DFT results

r²SCAN run on indium gallium zinc oxide (InGaZnO4) (P2/m), vacant gallium site, cation-ordered phase, lowest-total-energy configuration at each defect charge (remark: a doubtful state; the supercell may bias an open shell's anisotropy; not checked against measurements) finished: lowest principal value of the elastic dipole (positive if it expands the crystal) (charge 0) = 0.5 eV, middle principal value of the elastic dipole (positive if it expands the crystal) (charge 0) = 7.2 eV, highest principal value of the elastic dipole (positive if it expands the crystal) (charge 0) = 7.5 eV
HSE run on β-carborundum, vacant carbon site paired with nitrogen substituting for carbon, ground-state configuration in each charge state (remark: not checked against measurements) finished: lowest principal value of the elastic dipole (positive if it expands the crystal) (charge -1, Fermi level at the valence band top) = -26.9 eV, middle principal value of the elastic dipole (positive if it expands the crystal) (charge -1, Fermi level at the valence band top) = 4.7 eV, highest principal value of the elastic dipole (positive if it expands the crystal) (charge -1, Fermi level at the valence band top) = 14.4 eV